{"formula": "tetragonal Cl5Fr2OW", "sg": "I4mm", "xc": "r2SCAN+rVV10", "formation energy [eV/atom]": -1.88}
{"formula": "monoclinic Hf2Ni2Si3Zr", "sg": "C2/m", "xc": "PET-OMat-S (machine-learned potential)", "formation energy [eV/atom]": -0.89}
{"formula": "triclinic As2Cu5SbSe8", "sg": "P1", "case": "close pair", "xc": "DFT-HSE06", "remark": "doubtful: it includes the strain energy of another functional's geometry", "interaction energy of the pair (negative for attraction) [eV]": -1.628}
{"formula": "Ge2PtS2Te2", "case": "neutral platinum vacancy in a sheet, 35-atom cell", "xc": "HISS", "ionization potential [eV]": 6.37}
{"formula": "rhombohedral GeSc2Te", "sg": "R3m", "xc": "DFT-r2SCAN", "lattice constant a [Å]": 4.004, "lattice constant c [Å]": 20.43}
{"formula": "Sc2PdSi2", "sg": "P4/mbm", "case": "(100) surface, 9.5 Å film", "xc": "DFT-PBEsol", "surface energy [J/m2]": 1.81}
{"formula": "monoclinic Pd8SbSe2", "sg": "C2/m", "xc": "DFT-r2SCAN", "volume [Å³/atom]": 16.3}
{"formula": "(110)-oriented tetragonal AsSbSc2 surface", "sg": "P4/mmm", "case": "8.4 Å film", "xc": "PET-OMat-S (machine-learned potential)", "surface energy [J/m2]": 0.52}
{"formula": "monoclinic Ca2O6TiV", "sg": "C2/m", "xc": "DFT-HSE06", "density of states within about 0.4 eV of the Fermi level [states/eV per atom]": 0.000, "largest spin moment on one atom [μB]": 0.828}
{"formula": "(100)-oriented tetragonal GeLi2PbSe4 surface", "sg": "I-42m", "case": "6.8 Å film", "xc": "DFT-PBEsol", "surface energy [J/m2]": 0.30}
{"formula": "(010)-oriented M'-type GdO4Ta surface", "case": "16.4 Å film", "xc": "HISS", "ionization potential [eV]": 9.19}
{"formula": "(100)-oriented monoclinic Al2As6Ga3In surface", "sg": "C2", "case": "18.2 Å film", "xc": "DFT-PBEsol", "computed smallest direct gap [eV]": 0.862}
{"formula": "orthorhombic Al5Co2Pt2Ru", "sg": "Amm2", "xc": "DFT-r2SCAN", "density [g/cm³]": 9.562, "mean distance to the nearest neighbour [Å]": 2.491, "lattice constant a [Å]": 3.132, "lattice constant b [Å]": 4.061, "lattice constant c [Å]": 20.32, "mean distance from Pt to its 8 nearest neighbours [Å]": 2.621}
{"formula": "VMo2TaS8", "sg": "Imm2", "xc": "r2SCAN+D3(BJ)", "lattice constant a [Å]": 3.217, "lattice constant b [Å]": 24.51, "lattice constant c [Å]": 5.562}
{"formula": "orthorhombic H2I3", "sg": "Fdd2", "xc": "r2SCAN+D3(BJ)", "remark": "doubtful", "density of states within about 0.4 eV of the Fermi level [states/eV per atom]": 0.422}
{"formula": "LaCrF6", "sg": "Fm-3m", "case": "(001) surface, 12.6 Å film", "xc": "TASK", "largest spin moment on one atom [μB]": 3.010}